{"formula": "single Cl-for-O substitution in an amorphous oxide with cation composition In:Ga:Zn = 1:3:6", "xc": "HISS", "remark": "a learned potential made the glass; not checked against measurements; some of the neutral vacancies are shallow in r2SCAN, and may ionise in a larger cell", "standard deviation over sites of the Fermi level, counted upwards from the conduction band minimum, at which the ion takes two electrons and parts into a neutral O vacancy and a distant ion (charge +1) [eV]": 0.44}
{"formula": "F on O's site in amorphous In-Ga oxide (In:Ga = 1:1)", "xc": "HSE06", "remark": "a learned potential made the glass; not checked against measurements; the sites that gave a value needn't be typical", "standard deviation over sites of the Fermi level, counted upwards from the conduction band minimum, at which the ion takes two electrons and parts into a neutral O vacancy and a distant ion (charge +1) [eV]": 0.23}
{"formula": "F on O's site in amorphous In-Ga oxide (In:Ga = 3:1)", "xc": "HSE06 (relaxed in HSE06)", "remark": "a learned potential made the glass; not checked against measurements; the sites that gave a value needn't be typical; some of the neutral vacancies are shallow in r2SCAN, and may ionise in a larger cell", "standard deviation over sites of the Fermi level, counted upwards from the conduction band minimum, at which the ion takes two electrons and parts into a neutral O vacancy and a distant ion (charge +1) [eV]": 0.20}
{"formula": "fluorine substituting for oxygen in amorphous indium zinc oxide with In:Zn = 1:2", "xc": "DD-PBE0", "remark": "a learned potential made the glass; not checked against measurements; some of the neutral vacancies are shallow in r2SCAN, and may ionise in a larger cell", "standard deviation over sites of the Fermi level, counted upwards from the conduction band minimum, at which the ion takes two electrons and parts into a neutral O vacancy and a distant ion (charge +1) [eV]": 0.24}